Computed values

diffusion of the pair of substitutional Ge and a vacancy on Ni sites along the Σ5 (310)[001] symmetric tilt grain boundary in CsCl-type NiAl by r2SCAN (remark: not checked against measurements; a lower path may exist) => migration energy along [001] 1.16 eV
hexagonal Ti$_2$AlN (P6$_3$/mmc, no. 194), diffusion of interstitial iridium by RPBE on r2SCAN geometries (remark: not checked against measurements) => E$_m$ in the (001) plane 0.28 eV, upper bound on the 3D migration barrier 8.56 eV, highest saddle-point energy along the Ir diffusion path relative to bulk Ir 1.04 eV
diffusion of the interstitial H along the coincidence interface of Si-terminated NiSi2(111) with N-terminated TiN(111), 7:12 lattice match, 10.9° rotation, strains of -2.8% and -2.8% in TiN by PBEsol (remark: the same calculation in r2SCAN missed its lab check; an idealized interface) => migration energy along [$\bar{1}$01] 0.88 eV, migration energy along [1$\bar{2}$1] 0.88 eV, minimum migration barrier over directions, relative to the bulk value 0.48 eV, migration barrier in the easiest direction minus the bulk's, plus the segregation energy -1.16 eV
cubic RuSi (Pm$\bar{3}$m, no. 221), cadmium diffusion by exchange with a vacancy, substitutional on the Ru site, paired with V_Ru by optB86b-vdW on r2SCAN geometries (remark: not checked against measurements; activation energies built on it missed their lab check) => migration energy for three-dimensional diffusion 3.41 eV, E$_{saddle}$,max (solute hops) − E$_{min}$ (solute–vacancy pair) 3.45 eV
hexagonal Hf (P6$_3$/mmc, no. 194), diffusion of interstitial manganese by RPBE on r2SCAN geometries (remark: not checked against measurements; activation energies built on it missed their lab check) => migration energy along [001] 0.19 eV, migration energy for three-dimensional diffusion 0.38 eV
hexagonal V$_2$AlC (P6$_3$/mmc, no. 194), diffusion of interstitial osmium by RPBE on r2SCAN geometries (remark: not checked against measurements) => E$_m$ in the (001) plane 0.57 eV, upper bound on the 3D migration barrier 5.73 eV, highest saddle-point energy along the Os diffusion path relative to bulk Os 3.78 eV
tetragonal NbAl$_3$ (I4/mmm, no. 139), sodium diffusion by exchange with a vacancy, substitutional on the Al site, paired with V_Al by r2SCAN (remark: not checked against measurements; an upper bound; activation energies built on it missed their lab check) => E$_m$ in the (001) plane 1.43 eV, upper bound on the 3D migration barrier 1.90 eV, E$_{saddle}$,max (solute hops) − E$_{min}$ (solute–vacancy pair) 0.69 eV
Pd2Si (P-62m), Zn migration by the interstitial mechanism by RPBE on r2SCAN geometries (remark: not checked against measurements; a lower path may be missing) => E$_m$ in the (001) plane 3.20 eV, upper bound on the 3D migration barrier 3.27 eV, highest saddle-point energy along the Zn diffusion path relative to bulk Zn 3.11 eV